Computed values

Task: estimate the ωB97M-V/SMD//B3LYP-D4 with no outer waters result for Au(S₂O₃)₂³⁻ (aq) (linear, singlet, ligand bound by 2 S; ligand, in any protonation state: thiosulfate).
Answer: Wiberg bond index (WBI) for Au–S(ligand) 0.47